DFT results

Gd2GeI2 [P-3m1] by r²SCAN+rVV10 -> average electron effective mass 0.41 m₀
C40 chromium disilicide [P6_222] by r²SCAN -> average electron effective mass 1.00 m₀; vs lab value: electron mass = 20.2 m_e (C40, density-of-states)